{"compound": "Si3Ge:B (P-4m2, 12.5% of Ge sites, [B] = 1.5×10²¹ cm⁻³)", "system": "ordered alloy phase, periodic dopants in the neutral charge state, undoped r2SCAN lattice vectors, spin-orbit effects omitted", "method": "LAK on r2SCAN geometries", "remark": "the same calculation in HSE06 missed its lab check", "optical effective mass along c (undoped host with as many holes in rigid bands) [m_e]": 0.390, "optical effective mass perpendicular to c (undoped host with as many holes in rigid bands) [m_e]": 0.388}